| compound | space group | case | functional | remark | result |
|---|---|---|---|---|---|
| FeAlO3 | R-3 | ion: Cu, by: interstitial, directions: 1 | a learned potential (on structures that it relaxed and DFT didn't) | - | MLFF-predicted migration energy E_m of Cu_i along the easiest route 2.061 eV |
| TlTmS2 | R-3m, rhombohedral | - | HSE06 | 4f levels left out | calculated lowest direct bandgap 3.28 eV; calculated band gap in the presence of spin-orbit coupling 1.73 eV |
| MoGa2 | P6222, hexagonal | - | r2SCAN | - | mass per unit volume 8.58 g/cm³; E_compound − E_competing phases 138 meV per atom; crystal binding energy relative to isolated atoms 3.82 eV atom⁻¹; D(E_F) 0.84 per eV per atom |
| AlN | F-43m, cubic | - | HSE06 with spin-orbit coupling where it matters, at 300 K | - | density of states effective mass of holes calculated with the HSE06 hybrid functional 6.87 mₑ |
| Co4RuGa | C2/m, monoclinic | (0 0 1) surface plane | r2SCAN | - | surface energy σ 2.07 J/m^2 |
| Sc2PtSi | Fm-3m, cubic | - | r2SCAN | - | mass per unit volume 7.23 g/cm³; E_compound − E_competing phases 201 meV per atom; crystal binding energy relative to isolated atoms 5.50 eV atom⁻¹; D(E_F) 0.46 per eV per atom |
| CsSrI3 | Cmcm, orthorhombic | - | DD-RSH-CAM with spin-orbit coupling | - | calculated DD-RSH-CAM minimum direct gap minus fundamental gap 0.10 eV |
| Gd3Ir2In4 | P-6, hexagonal | - | r2SCAN | - | site magnetic moment (max.) 7.10 Bohr magnetons; spontaneous magnetization 1.23 T; abs(P(E_F)) 4 %; energetic preference for ferromagnetism over the lowest-lying alternative ordering 5 meV per magnetic atom |